Task: estimate the DFT-r2SCAN result for intermetallic CsKInBi in R3m (0.5 GPa).
Answer: mean atomic volume 43 Å³ per atom

Q: What does DFT-PBEsol give for CdZnGe₂As₄ in I4̄ (+1.6% strain along the [001] axis, no transverse cell relaxation)?
A: The theoretical E_gap is 0.0 eV.

Q: What does DFT-PBEsol give for intermetallic HfMnAuRh in F4̄3m?
A: The density of states N(E) averaged over approximately EF ± 0.2 eV is 0.726 states/eV per atom, the Fermi-surface average of vF is 5.173 10⁵ m/s, the electron spin polarization in an energy window around EF is -22.37 %, the elastic stiffness c11 is 163.7 GPa, the elastic stiffness c12 is 172.7 GPa and the elastic stiffness c44 is 63.26 GPa.

Task: estimate the DFT-r2SCAN result for Ir5Au in P4/mmm.
Answer: mean atomic volume 15 Å³ per atom

Q: What does DFT-PBEsol give for HfW₂N (hafnium tungsten nitride) in P4/nmm (fixed HfTa₂N cell)?
A: The elastic stiffness c33 is 362.9 GPa, the elastic stiffness c44 is 102.4 GPa, the Poisson's ratio from the Hill-averaged bulk and shear moduli is 0.270, the longitudinal wave speed cL in a polycrystal is 4.746 km/s, the speed of sound (shear waves, polycrystal) is 2.664 km/s and the Debye temperature from elastic wave velocities is 359.3 K.

Task: estimate the PBEsol+D3 result for Ga5Al3Bi8 in R3m (on the lattice of Ga5Al3Sb8).
Answer: theoretical E_gap 0.0 eV

Q: What does DFT-PBEsol give for GaVO₄ (gallium orthovanadate) in Pnc2?
A: The a is 4.773 Å, the cell length b is 4.403 Å, the c is 5.567 Å, the calculated density is 5.242 g cm⁻³ and the mean NN distance is 1.797 Å.

Q: What does DFT-HSE06 give for Mg₃ZnS₃Te in Pm?
A: The theoretical E_gap is 2.9 eV.

Q: What does DFT-r2SCAN give for Mn₄GeTe₅ in R3̄m (remark: not the ground state)?
A: The magnetic moment is 2.0 μ_B/atom.

Task: estimate the DFT-PBEsol result for Ca₂BiScS₅ (calcium bismuth scandium sulfide) in Cmc2₁ (6 GPa).
Answer: hole effective mass (harmonic mean over directions) 0.657 m0

Task: estimate the r²SCAN+D3(BJ) result for C₇H₁₁NO₅ in P1̄ (under uniaxial strain of +2% in the [010] direction) (remark: doubtful).
Answer: hole effective mass (harmonic mean over directions) 7.554 m0

Q: What does DFT (LDA) give for intermetallic NbPtCu₄ in F4̄3m?
A: The theoretical E_gap is 0.0 eV.